DFT results

BN [F-43m], C on B's site next to S on N's site
functional: DFT-r2SCAN
remark: C_B–S_N(0) can rearrange into a lower defect; C_B–S_N can rearrange into a lower defect
(+/0) charge transition level above the VBM: 3.61 eV

Zn8Se7S [F-43m], F on Se's site, site 24g at 0.5 0.25 0.25
functional: r2SCAN with HSE06 band edges
(+/-) charge transition level above the VBM: 1.94 eV
(+/-) charge transition level below the CBM: 0.53 eV